DFT results

Crystal & Symmetry & System & Theory & Remark & Result \\
\hline
SiO adsorbed on Ru(10-15) & - & - & rev-vdW-DF2 & this method missed its lab check on binding energies & harmonic Gibbs free energy of adsorption at 10 Pa and 200 °C -2.93 eV; harmonic Gibbs free energy of adsorption at 10 Pa and 300 °C -2.68 eV; harmonic Gibbs free energy of adsorption at 10 Pa and 400 °C -2.43 eV \\
the gas-phase dissociative electron attachment e⁻ + Hf(EtCp) → Hf + EtCp⁻ & - & - & r2SCAN-D4//ωB97X-D3(BJ) & not checked against measurements; an atom's spin-orbit lowering may be too small & thermochemical onset at 0 K 2.63 eV \\
ZrAu3 & Pmmn & with the a axis shorter than b & hybrid DFT (HSE06) & not checked against measurements & ρ₀λ product along a (constant mean free path approximation) 17.8 ×10⁻¹⁶ Ω m²; ρλ along the b axis at constant λ 9.50 ×10⁻¹⁶ Ω m²; (ρ₀λ)_c, constant mean free path 20.6 ×10⁻¹⁶ Ω m²; direction-averaged ρ₀λ product (constant mean free path approximation) 14.3 ×10⁻¹⁶ Ω m² \\
clean Ir(111) surface & - & reaction Ru(tmm)(CO)3 → C7H5O3Ru* + H* (by C-H scission; Ru(tmm)(CO)3 = tricarbonyl(trimethylenemethane)ruthenium), A = 1.02 nm² per cell & r2SCAN+rVV10 & this method missed its lab check on barriers & E_TS relative to the separated reactants -2.98 eV \\
amorphous-phase InGaZnO4 & - & Ga atom (with a share of the trapped electrons; neighbours O at 1.87, 1.89 and 1.96 Å; nearest metal In at 2.63 Å; 1.69 Å from the defect) at an O vacancy (charge 0; the missing O was bonded to 2 In and 1 Ga; nearest metals Ga at 1.7 Å, In at 1.9 Å, In at 2.7 Å, In at 3.5 Å and In at 3.6 Å) & r2SCAN ΔSCF & not checked against measurements; a learned potential made the glass & Ga 2p binding energy relative to the average for gallium in the defect-free film -0.60 eV \\
CaNi2Zn3 & P6/mmm, #191 & structure optimized with r2SCAN & hybrid DFT (HSE06) & - & ρ₀λ product along a (constant mean free path approximation) 15.4 ×10⁻¹⁶ Ω m²; (ρ₀λ)_c, constant mean free path 7.82 ×10⁻¹⁶ Ω m²; resistivity × mean free path (constant MFP, based on direction-averaged conductivity) 11.6 ×10⁻¹⁶ Ω m² \\
perovskite SrTiO3 with 3 Sr replaced by Ba in a supercell of 4 formula units & - & lowest arrangement found, (110) film clamped to the lattice of SrRuO3, space group Pmm2, pseudocubic axes a ≤ b & PBEsol on r2SCAN+rVV10 geometries & this method missed its lab check; for one orientation of the dopants & optical relative permittivity parallel to a 6.03; electronic dielectric constant ε_∞ along b 6.03; high-frequency relative permittivity parallel to the c axis 6.40 \\
La-doped wurtzite Al0.75Sc0.25N with La on 8.33% of cation sites & - & (0001)-oriented film at +3% biaxial strain, single Al32Sc12La4N48 special quasirandom structure & DFT-LDA & the same calculation in r2SCAN+rVV10 missed its lab check & square of the thickness-mode electromechanical coupling factor k_t 32.5 % \\
gas-phase electron-impact dissociative ionization ZrOI + e⁻ → O⁺ + ZrI + 2e⁻ & - & - & r2SCAN-D4//ωB97X-D3(BJ) & not checked against measurements; a ground state's spin is unsure & thermochemical onset at 0 K 21.51 eV \\
reaction Sc(CH3NC(CH3)NCH2)* → Sc* + CH3NC(CH3)NCH2* on Al/Sc-terminated Al3Sc(111) precovered with 12.1 N per nm² & - & in-plane cell area 1.16 nm² & RPBE//rev-vdW-DF2 & the layer has a lower arrangement that the search missed; the surface itself rearranges; counts from the reactant's rearranged layer; the top may be too high, as its layer is in a higher form than the reactant's; may include a further rebuilding of the surface; only an estimate, as no saddle converged; it binds differently on the clean surface; the clean surface's value is doubtful & change in apparent activation energy relative to the clean surface, both measured from the gas phase -2.35 eV \\
SiOC(CH3)(CHC(CH3)(O)) adsorbate on the Si-terminated PtSi(011) slab (bulk lattice constants b < a < c) & - & - & rev-vdW-DF2 & - & O–Si bond distance in the adsorbate 1.65 Å \\
Ti substituting for Al at the metastable form of the coincidence interface of RuAl(110) with O-terminated α-quartz SiO2(0001) & - & 1 solute per 1.26 nm², 10:6 surface unit cell match, twist angle 0°, SiO2 strain 1.1% and -1% & RPBE & not checked against measurements; an idealized interface, with no sites tried inside the SiO2; the partner has distorted; the clean interface may be only metastable; the host has moments that may be an artifact; the interface was relaxed in a higher electronic state & ΔE_seg for the lowest-energy segregation site, bulk RuAl substitutional reference (negative = attractive) 0.01 eV \\
product complex of the gas-phase ligand exchange Cu(iPr-amd) + Al(CH3)2Cl → CuCl + Al(iPr-amd)(CH3)2 & - & singlet; iPr-amd: N,N'-diisopropylacetamidinate & ωB97X-D3(BJ) & - & order of the additional copper-hydrogen bond between the two reacting species from Mayer analysis 0.15; length of the additional C-Al bond between the two reactants 2.33 Å; order of the additional carbon-aluminum bond between the two reacting species from Mayer analysis 0.13; Hirshfeld fragment charge (first reactant) 0.34 e \\
amorphous-phase Ga2O3 & - & Ga atom (bonded to 4 O; 3.64 Å from the defect) at an O vacancy holding two H (charge 0; as two H on metals; the missing O was bonded to 4 Ga; nearest metals Ga at 1.8 Å, Ga at 2.1 Å, Ga at 2.2 Å, Ga at 2.3 Å and Ga at 3.2 Å) & DFT (r2SCAN) & not checked against measurements; a learned potential made the glass; with the core hole its sign may differ & Ga 1s binding energy shift in the initial-state approximation, relative to the Ga mean in the pristine film 0.13 eV; initial-state chemical shift of the Ga 1s XPS binding energy from the same atom's defect-free value 0.02 eV \\
bare CoSi2(111), ending in a Si-Co-Si trilayer & - & Si atom (bonded to H and 3 N) of intact adsorbed SiH(NMe2)3, coverage 0.91 per nm² & r2SCAN ΔSCF on r2SCAN+rVV10 geometries & not checked against measurements; at best metastable, as a reacted form is lower & initial-state part of the Si 2p3/2 shift (relative to Si bonded to H and 3 N in gaseous SiH(NMe2)3, after adding the adsorbate-free surface's work function) 3.58 eV \\
F⁻ attack on Si(OH)3-CH(SiH3)2 (a cluster representing SiC or SiCO) with Si–C cleavage in water & - & extra explicit waters: 3, etchant: 1 M, mechanism: associative & r2SCAN-D4/SMD//B3LYP-D4 & this method missed its lab check; the change with temperature is unreliable & log10 of the Eyring rate constant per bond (s⁻¹) at 80 °C and 1 M etchant -3.1 \\
WCl5 on 4H-polytype SiC(0001) whose top Si atoms each carry one OH & - & molecular adsorbate, areal density 1.02 nm⁻² & r2SCAN+rVV10 & not checked against measurements; an idealized termination & adsorbate binding energy E_b (more negative = stronger binding) -0.46 eV \\
Mo(110) slab with a p(2×1) array of O adatoms in threefold-coordinated hollows (½ monolayer) & - & surface Mo atom (bonded to O and 10 Mo, and to O of the adsorbate; 1.0 Å below the adsorbate-free surface's top heavy atom) beside intact adsorbed benzaldehyde, adsorbed at a surface density of 0.89 × 10¹⁴ per cm² & r2SCAN+rVV10 & - & d(Mo–O) 2.07 Å; shortest Mo–Mo bond 2.59 Å; length of the longest molybdenum–molybdenum bond 3.22 Å; r(Mo_surf–O_ads) 2.10 Å \\
BN (boron nitride) & F-43m, #216 & interstitial copper at an intrinsic stacking fault on the (111) plane, charge state +1 & HSE06 on r2SCAN geometries & not checked against measurements & minimum segregation energy over sites in the planar fault, for the side of the polar fault on which the defect has the lower energy, negative if bound to the fault -0.749 eV \\
Al,Ti-codoped t-HfO2 (P42/nmc) with 6.25% Al and 3.12% Ti on the cation sublattice and 1.56% of O sites vacant for charge compensation & - & fully relaxed, single Hf29Al2TiO63 SQS & r2SCAN+rVV10 & not checked against measurements; the tetragonal cell is distorted, and is tetragonal only on average & average ion-clamped dielectric constant ε_∞ 4.66 \\
Hf0.5Zr0.5O2:Ga,Sc (antipolar Pbca, Ga = 6.25% of cations, Sc = 6.25% of cations, compensating V_O = 3.12% of O sites) & - & fully relaxed, single Hf14Zr14Ga2Sc2O62 SQS & DFT-LDA & not checked against measurements & computed bandgap (counting any defect levels) 3.70 eV \\
(111) surface of silicon with one H atop every top-layer Si atom & - & etch step (*Si)GeI3 + H(g) → *Si• + GeHI3(g) (H• breaking the last Ge-Si back bond, from the Ge side), surface area of 1.15 nm² per cell & rev-vdW-DF2//r2SCAN+rVV10 & r2SCAN+rVV10 missed its lab check on barriers; its electronic state is in doubt; semilocal DFT tends to lower or remove radicals' barriers & reverse barrier from the adsorbed products 1.00 eV; overall energy barrier, desorption included (largest energy rise from any state to any later state) 0.42 eV \\
antipolar orthorhombic (Pbca) Hf0.5Zr0.5O2 with Gd on 6.25% of the cation sites and compensating vacancies on 1.56% of the O sites & - & clamped to the polar phase's (001) plane at -1% biaxial strain, in its own lowest orientation, one quasi-random Hf15Zr15Gd2O63 cell & r2SCAN+rVV10 & - & V/N_cation 33.44 Å³; σ_∥ (mean in-plane stress, tensile positive) -3.1 GPa \\
isolated Mo⁰–Tl⁰ atom pair & - & lowest electronic state found, relative to the separated-atom limit & scalar-relativistic LDA & not checked against measurements; lacks spin-orbit coupling, which matters here & two-body interaction energy at 1.8 Å separation 9.076 eV; two-body interaction energy at 2 Å separation 3.058 eV; two-body interaction energy at 2.2 Å separation 0.137 eV; two-body interaction energy at 2.4 Å separation -1.014 eV; two-body interaction energy at 2.6 Å separation -1.604 eV \\